Calculated properties

We ran DFT (PBEsol) on CrRhTe (F-43m) and found that its V/N is 18.5 Å^3/atom.